Simulation summary

gallium nitride, Mn–S complex (Mn<sub>Ga</sub>–S<sub>N</sub>), total magnetization (μB): 3 for q = +2, 4 for q = +1 / DD-r2SCAN (remark: the pair isn't bound at some charges) / generalized coordinate change ΔQ, charge states +2/+1: 1.56 amu^½ Å / largest shift in atomic position between the relaxed +2 and +1 charge states: 0.15 Å
4H-silicon carbide, S–N complex (S<sub>C</sub>–N<sub>i</sub>), at a hexagonal (h) C lattice site, total spin moment 1 μB in the 0 charge state and 0 μB in the -1 charge state, a metastable rather than ground state in the -1 charge state / r2SCAN (remark: one charge is never the lowest (negative U); one charge would lose its carrier to a band) / generalized coordinate change ΔQ, charge states 0/-1: 0.81 amu^½ Å / largest shift in atomic position between the relaxed 0 and -1 charge states: 0.10 Å
silicon, Bi–Si complex (Bi<sub>Si</sub>–Si<sub>i</sub>), total magnetization (μB): 1 for q = 0, 0 for q = -1 / HISS (remark: it has rearranged away from the named sites) / generalized coordinate change ΔQ, charge states 0/-1: 0.89 amu^½ Å / largest shift in atomic position between the relaxed 0 and -1 charge states: 0.06 Å
alpha-alumina, La–vacancy complex (La<sub>Al</sub>–v<sub>O</sub>), total magnetization (μB): 1 for q = +3, 0 for q = +2 / r2SCAN (remark: one charge would lose its carrier to a band) / generalized coordinate change ΔQ, charge states +3/+2: 1.37 amu^½ Å / largest shift in atomic position between the relaxed +3 and +2 charge states: 0.12 Å